{"formula": "monoclinic O6 Si2 Sn1", "sg": "C2", "xc": "r2SCAN meta-GGA", "theoretical direct band gap [eV]": 4.291}
{"formula": "3C-silicon carbide", "sg": "F-43m", "experiment": "smallest direct gap 6.0 eV (cubic, 300 K)", "xc": "PBE+D4", "theoretical direct band gap [eV]": 4.782}
{"formula": "monoclinic Nb1 O5 V1", "sg": "Cm", "case": "-3.6% biaxial strain parallel to (001)", "xc": "HSE06+D3(BJ)-ATM", "theoretical direct band gap [eV]": 3.672}
{"formula": "Ga4AlN5", "sg": "I-4", "experiment": "Al0.2Ga0.8N (alloy, P63mc): optical gap 3.88 eV (film, 298 K, n-type, on sapphire, transmission cut-off near 320 nm, optical transmission)", "xc": "HSE06@PBE", "theoretical direct band gap [eV]": 3.513}
{"formula": "tetragonal Br4 Mg1 Sr1", "sg": "P4/mmm", "xc": "HSE06 hybrid DFT", "theoretical direct band gap [eV]": 3.063}
{"formula": "monoclinic O6 Si2 Sr1 Zn1", "sg": "C2/c", "xc": "HSE06@PBE", "theoretical direct band gap [eV]": 6.248}
{"formula": "tetragonal perovskite PTO", "xc": "GW (G0W0@PBE)", "theoretical direct band gap [eV]": 3.817}
{"formula": "trigonal Ga1 In2 P3", "sg": "P3m1", "xc": "DFT (PBE)", "theoretical direct band gap [eV]": 0.602}